[r²SCAN] Ga2AlN3(100) slab (Imm2, No. 44), terminated by Ga2AlN3 over Ga2AlN3: energy of filled surface states above the top of the valence band = 0.24 eV, energy separation of unfilled surface states below the conduction-band bottom = 0.24 eV, tensile surface stress τ averaged over in-plane directions = -0.7 N/m
[r²SCAN] Ca3InN3(111) slab (Cmcm, No. 63), terminated by Ca over CaN: energy of filled surface states above the top of the valence band = 0.17 eV, tensile surface stress τ averaged over in-plane directions = -1.0 N/m